DFT results

formula & system & theory & remark & result \\
\hline
N on O's site in amorphous Ga2O3 & at an O site originally bonded to Ga at 1.83 Å, Ga at 1.93 Å, Ga at 1.95 Å & HSE06 (relaxed in HSE06) & a learned potential made the glass; not checked against measurements, and a related check on crystals missed; one site in one model & reaction energy for filling the oxygen vacancy with ½N2 (charge state 0 → -1, Fermi level at the CBM, negative if favorable) -1.43 eV; reaction energy for filling the oxygen vacancy with ½N2 (charge state +2 → -1, Fermi level at the CBM, negative if favorable) -2.60 eV \\
Cl on O's site in amorphous In-Ga-Zn oxide (In:Ga:Zn = 1:1:2) & at an O site originally bonded to Zn at 1.93 Å, Zn at 2.01 Å, In at 2.08 Å, Zn at 2.11 Å & HISS & a learned potential made the glass; not checked against measurements; one site in one model & reaction energy for filling the oxygen vacancy with ½Cl2 (charge state 0 → +1, Fermi level at the CBM, negative if favorable) -1.26 eV; reaction energy for filling the oxygen vacancy with ½Cl2 (charge state +2 → +1, Fermi level at the CBM, negative if favorable) -2.94 eV \\
substitutional Cl at the O site in amorphous InGaZnO4 & at an O site originally bonded to Zn at 1.97 Å, Ga at 2.01 Å, In at 2.11 Å, In at 2.54 Å & HSE06 & a learned potential made the glass; not checked against measurements; one site in one model & reaction energy for filling the oxygen vacancy with ½Cl2 (charge state 0 → +1, Fermi level at the CBM, negative if favorable) -1.80 eV; reaction energy for filling the oxygen vacancy with ½Cl2 (charge state +2 → +1, Fermi level at the CBM, negative if favorable) -2.25 eV \\
amorphous gallium zinc oxide (5:1 Ga:Zn) with one O replaced by F & at an O site originally bonded to Ga at 1.81 Å, Ga at 1.84 Å, Zn at 2.08 Å & r2SCAN & a learned potential made the glass; not checked against measurements; one site in one model & reaction energy for filling the oxygen vacancy with ½F2 (charge state 0 → +1, Fermi level at the CBM, negative if favorable) -3.68 eV; reaction energy for filling the oxygen vacancy with ½F2 (charge state +2 → +1, Fermi level at the CBM, negative if favorable) -4.61 eV \\
F on O's site in amorphous In-Ga-Zn oxide (In:Ga:Zn = 4:1:1) & at an O site originally bonded to Ga at 1.82 Å, In at 2.11 Å, In at 2.17 Å & HISS & a learned potential made the glass; not checked against measurements; one site in one model & reaction energy for filling the oxygen vacancy with ½F2 (charge state 0 → +1, Fermi level at the CBM, negative if favorable) -4.79 eV; reaction energy for filling the oxygen vacancy with ½F2 (charge state +2 → +1, Fermi level at the CBM, negative if favorable) -4.75 eV \\
amorphous indium zinc oxide (1:5 In:Zn) with one O replaced by N & at an O site originally bonded to Zn at 1.94 Å, Zn at 1.94 Å, Zn at 2.03 Å, Zn at 2.14 Å & DD-PBE0 & a learned potential made the glass; not checked against measurements, and a related check on crystals missed; one site in one model & reaction energy for filling the oxygen vacancy with ½N2 (charge state 0 → -1, Fermi level at the CBM, negative if favorable) 0.95 eV; reaction energy for filling the oxygen vacancy with ½N2 (charge state +2 → -1, Fermi level at the CBM, negative if favorable) 1.09 eV \\
amorphous indium gallium oxide (1:1 In:Ga) with one O replaced by Cl & at an O site originally bonded to Ga at 1.85 Å, Ga at 1.88 Å, Ga at 2.04 Å & HSE06 (relaxed in HSE06) & a learned potential made the glass; not checked against measurements; one site in one model & reaction energy for filling the oxygen vacancy with ½Cl2 (charge state 0 → +1, Fermi level at the CBM, negative if favorable) -1.78 eV; reaction energy for filling the oxygen vacancy with ½Cl2 (charge state +2 → +1, Fermi level at the CBM, negative if favorable) -1.61 eV \\
amorphous indium zinc oxide (1:3 In:Zn) with one O replaced by N & mean over sites & HSE06 (relaxed in HSE06) & a learned potential made the glass; not checked against measurements, and a related check on crystals missed; the sites that gave a value needn't be typical & reaction energy for filling the oxygen vacancy with ½N2 (charge state 0 → -1, Fermi level at the CBM, negative if favorable) 0.56 eV; reaction energy for filling the oxygen vacancy with ½N2 (charge state +2 → -1, Fermi level at the CBM, negative if favorable) 0.92 eV \\
one N atom replacing one O atom in amorphous In-Ga-Zn oxide (In:Ga:Zn atomic ratio 1:1:4) & at an O site originally bonded to Zn at 1.87 Å, Zn at 1.92 Å, Zn at 1.93 Å, In at 2.24 Å & DD-PBE0 & a learned potential made the glass; not checked against measurements, and a related check on crystals missed; one site in one model & reaction energy for filling the oxygen vacancy with ½N2 (charge state 0 → -1, Fermi level at the CBM, negative if favorable) 0.71 eV; reaction energy for filling the oxygen vacancy with ½N2 (charge state +2 → -1, Fermi level at the CBM, negative if favorable) -1.04 eV \\
amorphous indium zinc oxide (2:1 In:Zn) with one O replaced by F & at an O site originally bonded to In at 2.11 Å, In at 2.14 Å, In at 2.16 Å, Zn at 2.39 Å & r2SCAN & a learned potential made the glass; not checked against measurements; one site in one model & reaction energy for filling the oxygen vacancy with ½F2 (charge state 0 → +1, Fermi level at the CBM, negative if favorable) -5.78 eV; reaction energy for filling the oxygen vacancy with ½F2 (charge state +2 → +1, Fermi level at the CBM, negative if favorable) -3.56 eV \\
N on O's site in amorphous In-Ga-Zn oxide (In:Ga:Zn = 2:1:1) & at an O site originally bonded to In at 2.10 Å, In at 2.17 Å, In at 2.19 Å, In at 2.38 Å & HSE06 & a learned potential made the glass; not checked against measurements, and a related check on crystals missed; one site in one model & reaction energy for filling the oxygen vacancy with ½N2 (charge state 0 → -1, Fermi level at the CBM, negative if favorable) 0.01 eV; reaction energy for filling the oxygen vacancy with ½N2 (charge state +2 → -1, Fermi level at the CBM, negative if favorable) -0.71 eV \\
amorphous indium gallium oxide (3:1 In:Ga) with one O replaced by F & mean over sites & HSE06 (relaxed in HSE06) & a learned potential made the glass; not checked against measurements & reaction energy for filling the oxygen vacancy with ½F2 (charge state +2 → +1, Fermi level at the CBM, negative if favorable) -4.01 eV \\
amorphous gallium zinc oxide (1:2 Ga:Zn) with one O replaced by Cl & at an O site originally bonded to Zn at 1.90 Å, Zn at 1.92 Å, Zn at 1.95 Å, Zn at 2.04 Å & HSE06 (relaxed in HSE06) & a learned potential made the glass; not checked against measurements; one site in one model; includes a lasting rearrangement of the glass & reaction energy for filling the oxygen vacancy with ½Cl2 (charge state 0 → +1, Fermi level at the CBM, negative if favorable) -1.41 eV; reaction energy for filling the oxygen vacancy with ½Cl2 (charge state +2 → +1, Fermi level at the CBM, negative if favorable) -2.23 eV \\
F on O's site in amorphous In-Zn oxide (In:Zn = 1:1) & mean over sites & r2SCAN & a learned potential made the glass; not checked against measurements; the sites that gave a value needn't be typical & reaction energy for filling the oxygen vacancy with ½F2 (charge state 0 → +1, Fermi level at the CBM, negative if favorable) -4.89 eV \\
amorphous gallium zinc oxide (1:5 Ga:Zn) with one O replaced by F & at an O site originally bonded to Zn at 1.82 Å, Zn at 2.05 Å, Zn at 2.12 Å, Zn at 2.18 Å & DD-PBE0 & a learned potential made the glass; not checked against measurements; one site in one model & reaction energy for filling the oxygen vacancy with ½F2 (charge state 0 → +1, Fermi level at the CBM, negative if favorable) -3.47 eV; reaction energy for filling the oxygen vacancy with ½F2 (charge state +2 → +1, Fermi level at the CBM, negative if favorable) -4.83 eV \\
amorphous indium zinc oxide (1:2 In:Zn) with one O replaced by Cl & mean over sites & HSE06 & a learned potential made the glass; not checked against measurements; the sites that gave a value needn't be typical & reaction energy for filling the oxygen vacancy with ½Cl2 (charge state 0 → +1, Fermi level at the CBM, negative if favorable) -1.66 eV; reaction energy for filling the oxygen vacancy with ½Cl2 (charge state +2 → +1, Fermi level at the CBM, negative if favorable) -1.62 eV \\
amorphous indium gallium oxide (1:5 In:Ga) with one O replaced by N & at an O site originally bonded to Ga at 1.80 Å, Ga at 1.85 Å, Ga at 1.95 Å & HSE06 & a learned potential made the glass; not checked against measurements, and a related check on crystals missed; one site in one model & reaction energy for filling the oxygen vacancy with ½N2 (charge state 0 → -1, Fermi level at the CBM, negative if favorable) 0.30 eV; reaction energy for filling the oxygen vacancy with ½N2 (charge state +2 → -1, Fermi level at the CBM, negative if favorable) -1.65 eV \\
Cl on O's site in amorphous In-Ga-Zn oxide (In:Ga:Zn = 3:1:1) & mean over sites & HSE06 & a learned potential made the glass; not checked against measurements & reaction energy for filling the oxygen vacancy with ½Cl2 (charge state 0 → +1, Fermi level at the CBM, negative if favorable) -1.91 eV; reaction energy for filling the oxygen vacancy with ½Cl2 (charge state +2 → +1, Fermi level at the CBM, negative if favorable) -1.53 eV \\
one F atom replacing one O atom in amorphous In-Ga-Zn oxide (In:Ga:Zn atomic ratio 3:2:1) & mean over sites & HSE06 (relaxed in HSE06) & a learned potential made the glass; not checked against measurements & reaction energy for filling the oxygen vacancy with ½F2 (charge state 0 → +1, Fermi level at the CBM, negative if favorable) -4.49 eV; reaction energy for filling the oxygen vacancy with ½F2 (charge state +2 → +1, Fermi level at the CBM, negative if favorable) -4.42 eV \\
N on O's site in amorphous In-Ga-Zn oxide (In:Ga:Zn = 5:1:3) & at an O site originally bonded to Zn at 2.10 Å, In at 2.10 Å, In at 2.12 Å, In at 2.33 Å & HISS & a learned potential made the glass; not checked against measurements, and a related check on crystals missed; one site in one model & reaction energy for filling the oxygen vacancy with ½N2 (charge state 0 → -1, Fermi level at the CBM, negative if favorable) 0.29 eV; reaction energy for filling the oxygen vacancy with ½N2 (charge state +2 → -1, Fermi level at the CBM, negative if favorable) -0.17 eV \\
one F atom replacing one O atom in amorphous In-Ga-Zn oxide (In:Ga:Zn atomic ratio 10:1:1) & at an O site originally bonded to In at 2.09 Å, In at 2.15 Å, In at 2.18 Å & HISS & a learned potential made the glass; not checked against measurements; one site in one model & reaction energy for filling the oxygen vacancy with ½F2 (charge state 0 → +1, Fermi level at the CBM, negative if favorable) -4.99 eV; reaction energy for filling the oxygen vacancy with ½F2 (charge state +2 → +1, Fermi level at the CBM, negative if favorable) -5.13 eV \\
N on O's site in amorphous In-Zn oxide (In:Zn = 5:1) & at an O site originally bonded to In at 2.08 Å, In at 2.13 Å, In at 2.17 Å, In at 2.27 Å & HISS & a learned potential made the glass; not checked against measurements, and a related check on crystals missed; one site in one model & reaction energy for filling the oxygen vacancy with ½N2 (charge state 0 → -1, Fermi level at the CBM, negative if favorable) 0.08 eV; reaction energy for filling the oxygen vacancy with ½N2 (charge state +2 → -1, Fermi level at the CBM, negative if favorable) 0.37 eV \\
one F atom replacing one O atom in amorphous In-Ga-Zn oxide (In:Ga:Zn atomic ratio 2:3:1) & at an O site originally bonded to Ga at 1.91 Å, Zn at 1.95 Å, Zn at 1.98 Å, In at 2.20 Å & HSE06 & a learned potential made the glass; not checked against measurements; one site in one model; a lower form of another sort isn't counted & reaction energy for filling the oxygen vacancy with ½F2 (charge state 0 → +1, Fermi level at the CBM, negative if favorable) -3.34 eV; reaction energy for filling the oxygen vacancy with ½F2 (charge state +2 → +1, Fermi level at the CBM, negative if favorable) -4.31 eV \\
F on O's site in amorphous In-Ga-Zn oxide (In:Ga:Zn = 5:1:6) & at an O site originally bonded to Zn at 1.97 Å, In at 2.05 Å, In at 2.12 Å, Zn at 2.33 Å & HSE06 (relaxed in HSE06) & a learned potential made the glass; not checked against measurements; one site in one model & reaction energy for filling the oxygen vacancy with ½F2 (charge state 0 → +1, Fermi level at the CBM, negative if favorable) -4.13 eV; reaction energy for filling the oxygen vacancy with ½F2 (charge state +2 → +1, Fermi level at the CBM, negative if favorable) -3.96 eV \\
one F atom replacing one O atom in amorphous In-Ga-Zn oxide (In:Ga:Zn atomic ratio 1:3:6) & at an O site originally bonded to Ga at 1.82 Å, Ga at 1.90 Å, Zn at 2.02 Å & HSE06 & a learned potential made the glass; not checked against measurements; one site in one model & reaction energy for filling the oxygen vacancy with ½F2 (charge state 0 → +1, Fermi level at the CBM, negative if favorable) -4.14 eV; reaction energy for filling the oxygen vacancy with ½F2 (charge state +2 → +1, Fermi level at the CBM, negative if favorable) -4.77 eV \\
amorphous gallium zinc oxide (1:1 Ga:Zn) with one O replaced by N & at an O site originally bonded to Ga at 1.80 Å, Zn at 1.85 Å, Zn at 1.96 Å & HSE06 (relaxed in HSE06) & a learned potential made the glass; not checked against measurements, and a related check on crystals missed; one site in one model & reaction energy for filling the oxygen vacancy with ½N2 (charge state 0 → -1, Fermi level at the CBM, negative if favorable) 0.40 eV; reaction energy for filling the oxygen vacancy with ½N2 (charge state +2 → -1, Fermi level at the CBM, negative if favorable) -1.25 eV \\
F on O's site in amorphous In2O3 & at an O site originally bonded to In at 2.09 Å, In at 2.14 Å, In at 2.21 Å, In at 2.27 Å & r2SCAN & a learned potential made the glass; not checked against measurements; one site in one model & reaction energy for filling the oxygen vacancy with ½F2 (charge state 0 → +1, Fermi level at the CBM, negative if favorable) -5.17 eV; reaction energy for filling the oxygen vacancy with ½F2 (charge state +2 → +1, Fermi level at the CBM, negative if favorable) -4.31 eV \\
amorphous indium gallium oxide (2:1 In:Ga) with one O replaced by F & at an O site originally bonded to Ga at 1.92 Å, Ga at 1.94 Å, In at 2.06 Å & DD-PBE0 & a learned potential made the glass; not checked against measurements; one site in one model; includes a lasting rearrangement of the glass & reaction energy for filling the oxygen vacancy with ½F2 (charge state 0 → +1, Fermi level at the CBM, negative if favorable) -4.15 eV; reaction energy for filling the oxygen vacancy with ½F2 (charge state +2 → +1, Fermi level at the CBM, negative if favorable) -3.85 eV \\
one F atom replacing one O atom in amorphous In-Ga-Zn oxide (In:Ga:Zn atomic ratio 1:4:1) & mean over sites & r2SCAN & a learned potential made the glass; not checked against measurements & reaction energy for filling the oxygen vacancy with ½F2 (charge state 0 → +1, Fermi level at the CBM, negative if favorable) -4.60 eV; reaction energy for filling the oxygen vacancy with ½F2 (charge state +2 → +1, Fermi level at the CBM, negative if favorable) -4.81 eV \\
F on O's site in amorphous Ga-Zn oxide (Ga:Zn = 2:1) & at an O site originally bonded to Ga at 1.85 Å, Ga at 2.03 Å, Zn at 2.12 Å, Zn at 2.15 Å & HSE06 & a learned potential made the glass; not checked against measurements; one site in one model & reaction energy for filling the oxygen vacancy with ½F2 (charge state 0 → +1, Fermi level at the CBM, negative if favorable) -4.19 eV; reaction energy for filling the oxygen vacancy with ½F2 (charge state +2 → +1, Fermi level at the CBM, negative if favorable) -4.88 eV \\
N on O's site in amorphous In-Ga-Zn oxide (In:Ga:Zn = 3:1:2) & at an O site originally bonded to In at 2.03 Å, In at 2.05 Å, In at 2.08 Å & r2SCAN & a learned potential made the glass; not checked against measurements, and a related check on crystals missed; one site in one model; in a larger cell the conduction band may take its electrons & reaction energy for filling the oxygen vacancy with ½N2 (charge state 0 → -1, Fermi level at the CBM, negative if favorable) 1.17 eV; reaction energy for filling the oxygen vacancy with ½N2 (charge state +2 → -1, Fermi level at the CBM, negative if favorable) 0.57 eV \\
N on O's site in amorphous In-Ga-Zn oxide (In:Ga:Zn = 4:2:3) & at an O site originally bonded to In at 2.05 Å, In at 2.10 Å, In at 2.11 Å & HSE06 & a learned potential made the glass; not checked against measurements, and a related check on crystals missed; one site in one model & reaction energy for filling the oxygen vacancy with ½N2 (charge state 0 → -1, Fermi level at the CBM, negative if favorable) 1.26 eV; reaction energy for filling the oxygen vacancy with ½N2 (charge state +2 → -1, Fermi level at the CBM, negative if favorable) 0.82 eV \\